Computed values

formula	system	functional	remark	isotropic ¹¹⁹Sn hyperfine coupling constant A$_{iso}$ [MHz]	¹¹⁹Sn dipolar hyperfine coupling T (A∥ = a$_{iso}$ + 2T) [MHz]
cassiterite (stannic oxide)	O-site S (S$_\text{O}$), charge +1, spin 1/2, about C2v symmetry, nucleus: Sn with 6 O at 2.03 to 2.07 Å, 4.84 Å from the atom with the most spin	HSE06	this charge is never the stable one; the isotropic part lacks core polarization	10.9	0.31